When an iron substitutional on gallium paired with a fluorine substitutional on nitrogen in GaN (charge +2, spin 5/2, about Cs symmetry, nucleus: Fe with 3 N at 1.91 to 1.92 Å and 1 F at 2.10 Å, part of the defect and with the most spin) is calculated with HSE06 (remark: transition-metal guests' couplings missed their lab check; the orbital term is left out, and may be large), the isotropic ⁵⁷Fe hyperfine coupling a is -7.95 MHz and the axial ⁵⁷Fe hyperfine coupling b (A∥ = a + 2b) is -0.19 MHz.